| Crystal | Symmetry | System | Method | Surface formation energy [J/m²] |
|---|---|---|---|---|
| ZrOs | Pm-3m | (210) surface | DFT (r2SCAN) | 2.77 |